the (100) tetragonal Pt₂GdSi₂ surface (P4/nmm, No. 129) (8.3 Å slab) was studied in HSE06, where its E_vac − EF equals 4.30 eV.
Within OFR2, Ta substituting for Zr (8-fold site) in Zr5NiSb3 (P63/mcm) (1 in 20) (remark: doubtful: it includes the strain energy of another functional's geometry) is found to have a substitutional energy of 1.25 eV.
Mo substituting for Nb in NbV2 (Fd-3m) (1 in 8) was studied in MACE-MPA-0 (machine-learned potential), where its substitutional energy equals 0.09 eV.
monoclinic Al₄In₄N₂As₃P₃ (Cm, No. 8) was studied in r2SCAN, where its ΔHf equals -0.43 eV atom⁻¹.
Within vdW-DF3-opt1, S incorporated on the N sublattice (site 4 of 6) in monoclinic W₄VTiN₆ (Pm, No. 6) (1 out of 12) is found to have an average DOS within approximately ±0.4 eV of the Fermi level of 0.461 states/eV per atom.
Within r2SCAN, a neutral Sn vacancy (site 1 of 2) in orthorhombic Sn₃HfO₈ (Immm, No. 71) (calculated in a cell of 24 atoms) is found to have a cell spin magnetic moment of 4 μ_B and a highest spin magnetic moment among all atomic sites of 0.693 μ_B.
the (110) monoclinic SnAg₄Pd surface (C2/m, No. 12) (7.6 Å slab) was studied in HSE06, where its computed band gap equals 0.00 eV.
Within r2SCAN, Hf incorporated on the Ti sublattice (next to 12 Mn and 4 Ti) in trigonal GaMn₈Ti₃ (P3m1, No. 156) (1 out of 9) is found to have an average DOS within approximately ±0.4 eV of the Fermi level of 1.048 states/eV per atom.
the (010) orthorhombic Al₄AuPtBa₂ surface (Amm2, No. 38) (4.3 Å slab) was studied in PBEsol, where its E_vac − EF equals 2.05 eV.
Neutral interstitial P in cubic PdBaP (P2₁3, No. 198) (calculated in a cell of 24 atoms) was studied in r²SCAN+SOC, where its average DOS within approximately ±0.4 eV of the Fermi level equals 0.405 states/eV per atom.
Within PBEsol, Ag substituting for Hf (14-fold site) in Hf3AlN (Cmcm) (1 in 18) is found to have a substitutional energy of 2.70 eV.
trigonal Al₂EuGe₂ (P3̄m1, No. 164) was studied in r2SCAN, where its average DOS within approximately ±0.2 eV of the Fermi level equals 0.705 states/eV per atom, its spin polarisation near the Fermi level equals 89.30 % and its highest spin magnetic moment among all atomic sites equals 6.844 μ_B.
The (110) surface of Ge5Si (C2/m) (7.6 Å film, hydrogen-capped) was studied in HSEsol, where its computed band gap equals 2.35 eV.
Within PBEsol, Sc2Cr2CSi2 (C2/m) is found to have a mean atomic volume of 13.9 Å³ per atom.
S incorporated on the Te sublattice in trigonal Zn₃HgSe₃Te (P3m1, No. 156) (1 out of 4) was studied in MACE-MPA-0 (machine-learned potential), where its substitutional energy equals -0.54 eV.
Within PBEsol, In incorporated on the Ca sublattice in trigonal Ag₂CaSe₂ (P3̄m1, No. 164) (1 out of 6) is found to have a computed largest spacing between adjacent energy levels near the Fermi level of 0.456 eV and a computed electronic gap between occupied and empty levels of 0.000 eV.
The (100) surface of MgAg2GeSe4 (I-4) (8.9 Å film) was studied in HSE06, where its electron affinity (EA) equals 4.37 eV.
Within vdW-DF-C09, monoclinic Cu₈Pt₂Rh (C2/m, No. 12) is found to have an average DOS within approximately ±0.4 eV of the Fermi level of 0.559 states/eV per atom.
Within SevenNet-0+D3(BJ) (machine-learned potential), MgZn3Hf4N8 (C2) is found to have a mean atomic volume of 13.7 Å³ per atom.
The (110) surface of CaLaS2 (P4/mmm) (17.2 Å film) was studied in r2SCAN, where its average DOS within approximately ±0.2 eV of the Fermi level equals 0.307 states/eV per atom.
the (100) tetragonal InScSr surface (P4/nmm, No. 129) (4.9 Å slab) was studied in LDA (remark: doubtful: it includes the strain energy of another functional's geometry), where its surface energy σ equals 0.97 J/m².
A (11-20) film of In2AuCoSb2 (about 9 Å thick (on the ordered crystal's own axes)) was studied in PBEsol, where its computed band gap equals 0.00 eV.
Within r2SCAN, Pt8ZnCd5Al2 (Amm2) is found to have a ΔHf of -0.55 eV atom⁻¹.
Within HISS, tetragonal Pt₈Ru (I4/mmm, No. 139) is found to have a computed band gap of 0.00 eV.
A (110)-oriented film of Sn₄Au₅Cu (around 12 Å in thickness) was studied in PBEsol, where its cell parameter a equals 5.771 Å, its unit cell dimension b equals 11.84 Å, its average distance from each atom to its closest neighbor equals 2.681 Å and its distance between the outermost atomic planes equals 10.14 Å.
Within r2SCAN, a neutral Mo-on-Ti antisite (site 1 of 2) in TiMoSiC3 (P3m1) (48-atom cell, from the pure elements) is found to have an E_f of 2.29 eV.
Within N12, In incorporated on the Au sublattice (14-fold site) in monoclinic Cu₄Au₈Ba (C2/m, No. 12) (1 out of 16) (remark: doubtful: it includes the strain energy of another functional's geometry) is found to have a substitutional energy of -0.18 eV.
The (11-20) surface of La2Pt3NiIn2 (P3m1) (6.9 Å film) was studied in optB88-vdW, where its E_vac − EF equals 3.23 eV.
A neutral Al vacancy (next to 6 Al, 7 Cu and 1 Ti) in monoclinic Al₅Cu₇Ti (C2, No. 5) (calculated in a cell of 26 atoms) was studied in r2SCAN, where its average DOS within approximately ±0.4 eV of the Fermi level equals 0.420 states/eV per atom.
the (101) tetragonal Sn₄Fe surface (P4/mcc, No. 124) (8.5 Å slab) was studied in r2SCAN, where its net spin moment equals 0.43 μB per atom.
The (11-20) surface of Sc2O (P-3m1) (6.4 Å film) was studied in r2SCAN, where its average distance from each atom to its closest neighbor equals 2.114 Å, its film thickness (nucleus to nucleus) equals 4.799 Å and its minimum interatomic distance equals 2.036 Å.
the (110) tetragonal MoW₂Ta surface (P4mm, No. 99) (9.0 Å slab) was studied in PBEsol, where its surface energy σ equals 3.31 J/m².